Within DFT-PBEsol, Ti2TaRu3 (P4/mmm) (remark: doubtful) is found to have a density of states within about 0.2 eV of the Fermi energy of 0.530 states/eV per atom.